Calculated properties

## rock salt EuS
r2SCANh results
elastic constant C33: 131 GPa
elastic constant C44: 29.1 GPa
elastic constant C66: 29.1 GPa
experimental value: C44 = 27.3 GPa (cubic, 77 K)

## BaMn2P2 (I4/mmm)
vdW-DF-cx results
elastic constant C33: 125 GPa
elastic constant C44: 58.5 GPa
elastic constant C66: 86.8 GPa

## pyrite-type MnS2
DFT-PBE results
elastic constant C33: 98.7 GPa
elastic constant C44: 35.0 GPa
elastic constant C66: 35.0 GPa

## BaFeSi4O10 (P4/ncc)
PBE+D3 results
remark: D3 may have made this false
elastic constant C33: 92.1 GPa
elastic constant C44: 18.9 GPa
elastic constant C66: 40.9 GPa